DFT-r2SCAN predicts that Rb<sub>3</sub>TbHo<sub>2</sub>O<sub>6</sub> (C2/m, No. 12) has a volume per atom of 17.0 Å³/atom.
DFT-HSE06 predicts that RaPr2PdO5 (P4/mbm) (remark: 4f levels left out) has a computed E<sub>g</sub>^dir of 4.12 eV, a computed energy gap including spin-orbit interaction of 3.99 eV and a computed smallest direct gap including spin–orbit coupling (SOC) of 4.09 eV.
r²SCAN shifted to the HSE06 gap gives RbPuO(PO<sub>4</sub>) (C2/c, No. 15) a computed energy difference ΔE (absorption onset minus band gap) of 0.42 eV, a direct absorption onset at α = 10 μm⁻¹ of 3.19 eV, an α<sub>direct</sub> at λ = 589 nm of 0.00 per μm and an ideal solar cell efficiency η (thickness L = 0.5 μm, direct absorption) of 3.5 %.
DFT-r2SCAN gives CaCu<sub>2</sub>As<sub>2</sub> (I4/mmm, No. 139) a λ at the reflectance dip of 630 nm and a reflectance R(λ<sub>dip</sub>) of 41 %.